{"compound": "AuGeP3Si", "space_group": "Cm", "system": "at a temperature of 300 K", "method": "r²SCAN", "third-order anharmonic force in classically sampled thermal configurations as a percent of the harmonic force": 17, "four-phonon percentage of the total scattering rate of heat-carrying phonons": 11, "percentage contribution of tunneling to thermal conductivity": 1}